First-principles data

1. clean (110) surface of molybdenum, full inhibitor layer of N,N-dimethylaniline (bound by PhNMe2 → C8H10N* + ½ H2), 1.54 nm² cell, 2.0 molecules per nm²: r2SCAN+rVV10 largest gap diameter with the least tightly bound molecule missing 5.2 Å, vdW surface coverage fraction 0.91, maximum pinhole diameter 1.5 Å, mean vertical distance from the surface to the molecules' topmost atoms 4.3 Å
2. Ru_5 cluster on α-cristobalite SiO2(101) (4.9 NH2/nm²), lowest form found, unreacted with the surface: r2SCAN+rVV10 (remark: this method missed its lab check; may include a change of the surface itself; the surface is metastable, as it has a lower form) per-atom energy with the bulk metal as zero 3.16 eV, cluster binding energy per atom with respect to atoms in vacuum (> 0 if bound) 3.51 eV